According to r2SCAN on HSE06 geometries, Ca on Ga's site next to Fe on Ga's site in wurtzite GaN [P63mc] (charge +1, spin 5/2, about Cs symmetry, nucleus: Ga with 4 N at 1.94 to 1.97 Å, 3.17 Å from the atom with the most spin, mean of 2 alike) (remark: the ground state is unsure) has a quadrupole coupling eQVzz/h of ⁶⁹Ga of 8.00 MHz and a net spin on the atom (in its Voronoi cell) of 0.009 electrons.